Calculated properties

When ScBN2 [P3m1] is calculated with r²SCAN (remark: doubtful), the me* is 0.97 mₑ.
We ran PBEsol on ordered Sc0.5In0.5N [No. 31] (+2.4% [001] uniaxial strain) and found that its me* is 0.33 mₑ.
When normal spinel CoGa2O4 (+1% [110] uniaxial strain) is calculated with PBE, the me* is 0.33 mₑ.
When Pb3ZrHfSnO9 [No. 6] (+1% [100] uniaxial strain, lateral dimensions fixed) is calculated with revPBE (remark: doubtful), the me* is 0.41 mₑ.
We ran PBEsol on HfZr2SiO8 [I-42m] (on the lattice of HfZr2TiO8) and found that its me* is 1.45 mₑ.
When Na2LiFeF6 [P-3m1] is calculated with PBE (remark: doubtful), the me* is 7.75 mₑ.
When BaPb2Sn3O9 [No. 123] is calculated with optB88-vdW (remark: doubtful: the gap is so narrow that the bands may be inverted), the me* is 0.16 mₑ.
We ran PBEsol on a freestanding sheet of GaTe and found that its me* is 0.27 mₑ.